Within rev-vdW-DF2//r²SCAN+rVV10, the reaction C2H6ClSi* → CH3* + CH3ClSi* at a full inhibitor layer of dichlorodimethylsilane (bound by SiMe2Cl2 → SiC2H6Cl* + Cl*; 1.7 per nm²) on clean TiN(100) surface (1.78 nm² cell) (remark: r2SCAN+rVV10 missed its lab check on layers' densities and losses; the products may lie far above their lowest places) is found to have a ΔE_rxn to the adsorbed products of 1.36 eV.

Within r²SCAN+rVV10, the reaction [C6H6N]* + NiCp2 → C5H5* + [C6H6N]Ni(C5H5) (NiCp2 = bis(cyclopentadienyl)nickel) at a full inhibitor layer of aniline (bound by aniline → C6H6N* + ½ H2; 5.4 per nm²) on clean (111) surface of copper (1.48 nm² cell) (remark: not checked against measurements; a surface atom is drawn up, over an unknown barrier; from a constrained structure, not a true saddle) is found to have an ETS relative to the separated reactants of 2.76 eV and an ETS − EIS, with the adsorbed state as initial state (IS) of 3.17 eV.

Within transition-state theory on rev-vdW-DF2//r²SCAN+rVV10, the reaction Si-H* + MoOCl4 → Si-Cl* + MoHOCl3 on Si(100)-(2×1), with one H on each dimer atom (1.18 nm² cell, gas at 10 Pa) (remark: this method missed its lab check on sticking probabilities; an electron probably moves on adsorption) is found to have a log10 of net reaction events per site per second at 150 °C, disregarding competing reactions of -2.1, a log10 of net reaction events per site per second at 250 °C, disregarding competing reactions of -1.8, a log10 of net reaction events per site per second at 350 °C, disregarding competing reactions of -1.6 and a log10 of net reaction events per site per second at 450 °C, disregarding competing reactions of -1.4.

Within r²SCAN+rVV10, the reaction [C10H22Si]H* + RuO4 → [C10H22Si]ORuO2(OH)* at a full inhibitor layer of (dimethylamino)dimethyl(octyl)silane (bound by SiMe2(nOct)(NMe2) + H* → SiC10H23* + C2H7N; 2.8 per nm²), less one molecule per cell, on amorphous SiO2 with 4.1 OH per 100 Å² of surface (1.45 nm² cell) (remark: not checked against measurements; one patch of a glass that a learned potential made; the reference layer relaxed to a lower form; the slab has a lower form) is found to have an ETS relative to the separated reactants of 0.54 eV, an ETS − EIS, with the adsorbed state as initial state (IS) of 0.99 eV and an adsorbed-product state energy with respect to the isolated reactants of -1.20 eV.